DFT results

Crystal, Space group, Functional, Result
KIn2AcI6, "R3, no. 146", r2SCAN+rVV10, K-site Vzz 0.79 ×10²¹ V/m²; electric field gradient asymmetry η at the potassium nucleus 0.00; K quadrupolar coupling constant CQ (absolute value) 1.15 MHz; highest ν_NQR(K) 0.573 MHz; Ac-site Vzz 1.55 ×10²¹ V/m²; electric field gradient asymmetry η at the actinium nucleus 0.00
Y5Zn4Al, "P4/mmm, no. 123", DFT-r2SCAN, G 40.8 GPa; elastic modulus (E) 101 GPa; Poisson's ratio 0.24; theoretical density 5.33 g cm⁻³; bulk modulus under hydrostatic loading 65.9 GPa; universal anisotropy index (5G_V/GR + KV/KR − 6) 0.71